Computed values

With transition-state theory on RPBE with r2SCAN+rVV10's prefactor, we obtain for a single Ir adatom on Ir(111) under 1.5% biaxial compressive strain (remark: not checked against measurements) a rate constant k<sub>hop</sub>(25 °C) per path, easiest direction of 7.6e+06 s⁻¹, a rate constant k<sub>hop</sub>(100 °C) per path, easiest direction of 9.2e+07 s⁻¹, a rate constant k<sub>hop</sub>(250 °C) per path, easiest direction of 1.6e+09 s⁻¹ and a rate constant k<sub>hop</sub>(400 °C) per path, easiest direction of 7.6e+09 s⁻¹.
With harmonic transition-state theory on r2SCAN+rVV10//rev-vdW-DF2, we obtain for the reaction Ti(CH3CH(CH3)O)4(NH3)* → Ti(CH3CH(CH3)O)3(NH3)* + CH3CH(CH3)O* on N/Ti-terminated TiN(100) (remark: the same calculation in rev-vdW-DF2 missed its lab check on barriers; a lower minimum than the products' lies just after the saddle) a log10 of the reverse rate constant in s⁻¹ at 300 °C, per site at unit coverages of 8.3.
With r2SCAN with semicore states, we obtain for the 108 O atoms in amorphous In-Ga oxide (In:Ga = 1:5) (defect-free, quenched sample 2) (remark: such values missed their lab check; a learned potential made the glass) an average absolute nuclear quadrupole coupling constant C_Q of ¹⁷O across all sites of 4.84 MHz, a mean oxygen-17 quadrupolar coupling magnitude C_Q for the 91 atoms with 3 metal nearest neighbours of 5.22 MHz and a mean oxygen-17 quadrupolar coupling magnitude C_Q for the 17 atoms with 4 metal nearest neighbours of 2.81 MHz.
With rev-vdW-DF2, we obtain for the reaction SiI3OCH3* → CH3O* + SiI3* on Si-terminated NbSi2(10-12) (remark: not checked against measurements) a ΔE of reaction with adsorbates at infinite separation of -1.29 eV.
Calculations on polar orthorhombic (Pca21) Hf<sub>0.5</sub>Zr<sub>0.5</sub>O<sub>2</sub> with Y on 6.25% of the cation sites and compensating vacancies on 1.56% of the O sites (film constrained in plane to the (111) net of the polar phase, biaxially strained by -1%, own lowest-energy orientation, alloy modeled by one Hf<sub>15</sub>Zr<sub>15</sub>Y<sub>2</sub>O<sub>63</sub> SQS) with DFT (PBEsol) (remark: not checked against measurements) yield an energy difference from the polar Pca2_1 film, E − E<sub>film</sub>(Pca2_1) of -0.2 meV per formula unit.
Calculations on the SiO adsorbate on Rh(211) with rev-vdW-DF2 (remark: this method missed its lab check) yield an adsorbate binding energy (negative = attractive) of -3.93 eV and a formation energy referenced to gas-phase H<sub>2</sub>O, SiH<sub>4</sub> and H<sub>2</sub> of -2.63 eV.
Calculations on the reaction N-H* + MoCl5 → N-MoCl4* + HCl at a full inhibitor layer of methanesulfonic acid (bound by MeSO3H + NH2* → CH3SO3* + NH3; 3.4 per nm²) on a-Si<sub>3</sub>N<sub>4</sub> with an areal density of 4.3 per nm² for NH<sub>2</sub> and 4.3 per nm² for NH (cell footprint 1.16 nm²) with optB88-vdW//r2SCAN+rVV10 (remark: not checked against measurements; an unconfirmed saddle; its edge-sharing tetrahedra may be unusually reactive; one patch of a glass that a learned potential made; the slab has a lower form) yield an apparent activation energy relative to the separated reactants of 1.22 eV, an E<sub>TS</sub> − E<sub>IS</sub>, with the adsorbed state as initial state (IS) of 2.11 eV and a ΔE‡ shift of the TS level by the inhibitor (inhibited − uninhibited, best site on each) of 2.24 eV.
Calculations on the reaction Ru(dmbd)(CO)3* → Ru(CO)3* + dmbd* on Ru(0001) (dmbd: 2,3-dimethylbutadiene) with rev-vdW-DF2 (remark: this method puts whole depositions too far uphill; a ligand is bound by another atom than usual) yield a ΔE of reaction with adsorbates at infinite separation of -0.54 eV.